{"compound": "isolated system of one neutral rubidium atom and one neutral rhenium atom", "system": "lowest electronic state found, relative to the separate atoms", "method": "scalar-relativistic PBE0", "remark": "not checked against measurements", "interatomic potential at 0.35 Å [eV]": 9413.9, "interatomic potential at 0.4 Å [eV]": 6462.9, "interatomic potential at 0.45 Å [eV]": 4558.1, "interatomic potential at 0.5 Å [eV]": 3244.8, "interatomic potential at 0.6 Å [eV]": 1702.6, "interatomic potential at 0.7 Å [eV]": 968.0}
{"compound": "bare W(110) surface", "system": "inhibitor layer of N,N-dimethylaniline (bound by PhNMe2 → C8H10N* + ½ H2), 1.48 nm² cell", "method": "rev-vdW-DF2//r2SCAN+rVV10", "remark": "r2SCAN+rVV10 missed its lab check on layers' densities and losses", "maximum coverage before sites run out or added molecules gain over 2.0 eV less than the first [molecules per nm²]": 2.0}
{"compound": "iridium (Ir)", "space_group": "Fm3̄m", "system": "[011] step on the (100) surface, unreconstructed, one layer high, from the vicinal (5 -1 1) surface with terraces 6.8 Å wide, for the Ir atom with 10 neighbours within 3.25 Å", "method": "PBEsol", "outward relaxation perpendicular to the vicinal surface relative to the bulk-terminated position [angstrom]": 0.07, "mean signed deviation of bond lengths from their bulk values [%]": -0.3, "εd − EF (occupied states only) [eV]": -3.37}
{"compound": "O_i defect in amorphous Ga-Zn oxide, cation ratio Ga:Zn = 2:1", "system": "at a site where it rests at charge 0 as a peroxide ion, with O bonded to Ga at 1.92 Å, Zn at 1.96 Å, and O bonded to Ga at 1.87 Å", "method": "HSE06", "remark": "a learned potential made the glass; not checked against measurements, and a related check on crystals missed; one site in one model", "charge-state transition level (0/2-) referenced to the VBM [eV]": 0.90}
{"compound": "an isolated pair of neutral Si and K atoms", "system": "lowest electronic state found, relative to the separate atoms", "method": "scalar-relativistic Hartree-Fock", "remark": "not checked against measurements", "interatomic potential at 0.15 Å [eV]": 9552.1, "interatomic potential at 0.2 Å [eV]": 5496.0, "interatomic potential at 0.25 Å [eV]": 3463.5, "interatomic potential at 0.3 Å [eV]": 2364.6, "interatomic potential at 0.35 Å [eV]": 1717.2, "interatomic potential at 0.4 Å [eV]": 1228.0}
{"compound": "porous organosilicate glass (SiCOH) with two methyl groups to three Si (modelled as Si27C18O45H54)", "system": "one H2O molecule, at one cell's lowest site, centred 2.37 Å from the nearest atom of the undisturbed glass, closest contact H to O 2.02 Å, at rest", "method": "r2SCAN+rVV10", "remark": "the glass is a bond-switching model", "rigid-host harmonic ω_max of the guest [cm⁻¹]": 3810, "harmonic vibrational frequency of the guest's 2nd highest mode with the glass atoms frozen [cm⁻¹]": 3700, "3rd highest harmonic frequency from the guest-only partial Hessian [cm⁻¹]": 1620, "harmonic wavenumber ν̃ of the 4th highest guest mode in a rigid glass matrix [cm⁻¹]": 460, "harmonic wavenumber ν̃ of the 5th highest guest mode in a rigid glass matrix [cm⁻¹]": 370, "harmonic wavenumber ν̃ of the 6th highest guest mode in a rigid glass matrix [cm⁻¹]": 320}
{"compound": "cubic yttria", "system": "Liᵢ center, in the lowest form on its migration path", "method": "r²SCAN", "remark": "not checked against measurements", "relaxation volume in charge state +1 with the Fermi level at the valence band maximum [Å^3]": 3.8, "V_rel (q = +1, EF = CBM) [Å^3]": 8.1}
{"compound": "substitutional W_Hf defect at the (100) 180° domain wall of Pca2_1 Hf₀.₅Zr₀.₅O₂", "system": "with the tetragonal pattern reversed and the polar layers in register, cations ordered in planes that alternate along c, charge +2, defect at (0, 0, 0) of the non-polar parent's cell, one defect per 51 Å² of wall, wall moving with oxygen crossing the cation plane", "method": "PBEsol on r2SCAN+rVV10 geometries", "remark": "not checked against measurements", "energy barrier for moving the defect-free domain wall over the same wall area [eV]": 0.116}
{"compound": "free-standing wurtzite (P6_3mc) GaN(101̄0) slab with 6 cation layers", "system": "2×1 cell, with 1 H2O taken up on each face per 33 Å² cell", "method": "r2SCAN on r2SCAN+rVV10 geometries", "remark": "the same calculation in r2SCAN+rVV10 missed its lab check", "surface energy (mean of both faces, relative to the crystal and free H2O at 0 K) [J m-2]": 0.62, "mean H₂O uptake energy per molecule, relative to the adsorbate-free film (negative if downhill) [eV]": -2.591}
{"compound": "*Al(CH₃)₃F → *Al(CH₃)₂F + *CH₃ on the Al-terminated (100) facet of RuAl", "method": "harmonic transition-state theory on RPBE//rev-vdW-DF2", "remark": "the saddle has no imaginary mode on a rigid slab", "log₁₀ of the forward rate constant kf (s⁻¹) at 200 °C": 11.8, "log₁₀ of the forward rate constant kf (s⁻¹) at 300 °C": 11.9, "log₁₀ of the forward rate constant kf (s⁻¹) at 400 °C": 12.0, "base-10 logarithm of the per-site reverse rate constant in s⁻¹ at 300 °C and unit coverages": 6.6}
{"compound": "wurtzite GaN(0001) film sandwiched between Ta-terminated TaN(111) electrodes under short-circuit conditions", "system": "8 cation planes thick, rock-salt TaN strained to fit the film, single domain", "method": "LDA on r2SCAN+rVV10 geometries", "remark": "not checked against measurements; an interface reacted; a band edge is near the Fermi level in r2SCAN+rVV10, so carriers may spill into the film", "out-of-plane electric field E_film (negative if opposed to the polarization P) [MV/cm]": -2.7}
{"compound": "Mo(ads) on Mo(110) (I precoverage: 6.2 atoms per nm²)", "system": "1.12 nm² cell", "method": "rev-vdW-DF2", "remark": "this method missed its lab check on clean surfaces", "formation energy, Mo(s) reference [eV]": 1.24, "ΔE_ads relative to the clean surface (positive = weaker adsorption) [eV]": 0.13}